r²SCAN+rVV10 gives the hexagonal K6Na3AlSb4(10-12) surface in P63/mmc (top layer half a plane of K, then Sb) a calculated energy gap at the surface of 1.00 eV.
r2SCAN predicts that the orthorhombic Bi2TiO5(001) surface in Pnma (top layer Bi, then O and O) has a calculated energy gap at the surface of 2.91 eV.
r2SCAN gives the (110) surface of Mg2GaVN4 in Pmn21 (ending in Ga over N) a calculated energy gap at the surface of 2.69 eV.
r²SCAN+rVV10 predicts that the triclinic C18H36La2O18S6(01-1) surface in P-1 (top layer H (out of CH2), then O, H (out of H2S), half a plane of H, HS (out of H2S), CH (out of CH2) and CO) has a calculated energy gap at the surface of 3.89 eV.
r2SCAN gives the cubic Ba2MgSeO6(210) surface in Fm-3m (top layer half a plane of Ba2O2, then O) a calculated energy gap at the surface of 0.80 eV.
r2SCAN gives the (0001) surface of BaB2O4 in R-3c (ending in Ba over B3O6) a calculated energy gap at the surface of 4.87 eV.
r²SCAN+rVV10 predicts that the (110) surface of In2GeSe4 in C2/m (ending in half a plane of Ge over Se) has a calculated energy gap at the surface of 0.27 eV.
r2SCAN gives the (001) surface of BaAu2GeS4 in C2221 (ending in half a plane of Ba over S) a calculated energy gap at the surface of 1.26 eV.
r2SCAN gives the tetragonal CuAl3As2Se2(114) surface in P-4m2 (top layer CuAl3As2Se2, then CuAl3As2Se2) a calculated energy gap at the surface of 0.87 eV.
r2SCAN predicts that the rhombohedral Cu2NiMn3O8(10-11) surface in R-3m (top layer half a plane of Mn, then Cu) has a calculated energy gap at the surface of 0.00 eV.
r2SCAN predicts that the tetragonal PtGaTaO6(100) surface in P42nm (top layer 3 O, then PtGaTa) has a calculated energy gap at the surface of 0.84 eV.
r²SCAN+rVV10 predicts that the monoclinic YSc2In3Se6(001) surface in C2/m (top layer half a plane of In, then 3 Se) has a calculated energy gap at the surface of 0.44 eV.